Computed values

PBEsol run on NaLi2TlTe3 (space group P4/mmm) (remark: doubtful: the cell and its end members may not have kept one structure) finished: energy of mixing from Li3TlTe3 and Na3TlTe3 in the Pm-3m structure = 3.632 meV/atom